Simulation summary

Calculations on a shorted capacitor of polar (Pca21) Hf0.5Zr0.5O2 (001) between Mo(110) electrodes (8 cation planes thick, ordered alloy, bcc Mo strained to fit the film, abrupt single-domain model, polarization counted from cubic fluorite, with Ta in place of all the outermost cations and 1/2 O added for each outermost cation at its top interface, polarized toward the top interface) with r2SCAN+rVV10 (remark: not checked against measurements) yield a normal component of the electric field within the film (negative if directed against the polarisation) of -2.3 MV/cm.
Calculations on the aqueous equilibrium [MoO3(OH)]⁻ + H3PO4 + H2O ⇌ [MoO2(HPO4)(OH)(H2O)2]⁻ (ligand, in any protonation state: phosphate) with r2SCAN-D4/SMD//B3LYP-D4 with 12 explicit outer waters (remark: not checked against measurements, and ωB97M-V/SMD's mean absolute error on binding constants is 1.8 log units) yield a logarithmic equilibrium constant log K at 25 °C of -1.0.
With transition-state theory on r2SCAN+rVV10, we obtain for the reaction C5H7O2* + H2 → Hacac + H* at a full inhibitor layer of acetylacetone (enol) (bound by Hacac + OH* → C5H7O2* + H2O; 3.0 per nm²) on hydroxylated m-ZrO₂(1̄11) surface (4.5 bridging OH/nm²) (1.33 nm² supercell, gas pressure 10 Pa) (remark: this method missed its lab check on layers' densities and losses) a base-10 logarithm of the product desorption rate constant in s⁻¹ at 250 °C of 12.2 and a log10 γ (γ = reaction probability per collision) at 250 °C of -24.3.
With PBE0-D3(BJ)//ωB97X-D3(BJ), we obtain for the gas-phase dissociative ionization e⁻ + Ni(CO)3(PH3) → Ni(CO)2(PH3) + CO⁺ + 2 e⁻ (remark: not checked against measurements) a thermochemical onset at 0 K of 15.22 eV.
Calculations on the removal of one iodine atom from an isolated MnI(CO)₄ molecule to leave Mn(CO)₄ with r2SCAN-D4//ωB97X-D3(BJ) (remark: not checked against measurements; a ground state's spin is unsure) yield a dissociation energy at 0 K of 2.79 eV.
With PBEsol ΔSCF on r2SCAN+rVV10 geometries, we obtain for a C atom (in C2H3O; bonded to 3 H and C) of reacted MeCHO (split into C2H3O (on Ru) and H (on Ru)) on bare Ru(0001) (coverage 0.99 per nm²) (remark: not checked against measurements; other products may be lower) a core-level C 1s binding-energy shift (relative to C bonded to 3 H and C in gaseous MeCHO, after adding the adsorbate-free surface's work function) of -1.95 eV.
Calculations on gaseous Fe(CO)3 (name: tricarbonyliron) with ωB97M-V//ωB97X-D3(BJ) yield a ΔE_relax (cation, neutral geometry → cation geometry) of -0.63 eV.
With hybrid DFT (HSE06), we obtain for an Y substitutional on Si (Y_Si) in zinc-blende GeSi (F4̄3m) (remark: not converged with the cell's size; a charge may not be stable; not checked against measurements) a (+/0) CTL above the VBM of 0.25 eV, a donor ionization energy (+/0) of 0.84 eV, an acceptor ionization energy (0/-) of 0.35 eV and a (0/-) CTL below the CBM of 0.75 eV.